Computed values

Formula  Symmetry  Functional  Density of states within about 0.4 eV of the Fermi level [states/eV per atom]
ordered Sr5Mg0.5Cd0.5  I4/mmm  v2-sregTM  1.209